{"formula": "Rh(100): SiH₂OC(CH₃)(CHC(CH₃)(O))* -> SiHOC(CH₃)(CHC(CH₃)(O))* + H*", "xc": "r2SCAN+rVV10//rev-vdW-DF2", "remark": "not checked against measurements", "reaction energy (each species adsorbed separately) [eV]": -1.15}
{"formula": "reaction Ru(Me-amd)2(CO)2* → Ru(Me-amd)(CO)2* + Me-amd* on Ru(0001)", "case": "Me-amd: N,N'-dimethylacetamidinate", "xc": "optB88-vdW//rev-vdW-DF2", "remark": "this method puts whole depositions too far uphill; a ligand is bound by another atom than usual", "reaction energy (each species adsorbed separately) [eV]": -0.58}
{"formula": "the reaction cyclo[C(O)CH2CH2CHCHCH2CH2CH]* + O* → cyclo[C(O)CH2CH2CCHCH2CH2CH]* + OH* on Pt(111)", "xc": "r2SCAN+rVV10//rev-vdW-DF2", "remark": "not checked against measurements", "reaction energy (each species adsorbed separately) [eV]": 0.01}